Computed values

Within optB88-vdW//rev-vdW-DF2, the reaction Ti(N(CH3)2)2Cl2* → Ti(N(CH3)2)Cl2* + N(CH3)2* on Si-terminated C54-TiSi2(111) precovered with 17.6 Si per nm² (cell cross-section 1.36 nm^2) (remark: the same calculation in rev-vdW-DF2 missed its lab check on clean surfaces' barriers; the surface itself rearranges; the layer rearranges into a lower form than its reference; the layer has a lower arrangement that the search missed; the saddle has no imaginary mode on a rigid slab; counts from the reactant's rearranged layer; the search may have missed a lower arrangement of the layer; DFT didn't follow the whole path) is found to have an activation energy (E<sub>a</sub>) relative to the adsorbed reactant state of 0.09 eV and an activation barrier for the back reaction starting from separately adsorbed products of 1.76 eV.